{"compound": "4H-SiC", "space_group": "P63mc", "system": "interstitial O, 4H polytype, charge -2, no free-carrier scattering, 1e20 defects/cm³, averaged over directions", "method": "PBEsol (partly with r2SCAN force constants) + T-matrix and Boltzmann transport", "remark": "the same calculation in r2SCAN missed its lab check on dopants that give free carriers; the defect's scattering is probably a little low", "phonon thermal conductivity at 300 K including only the defect's force-constant perturbation and not its mass [W/m·K]": 276}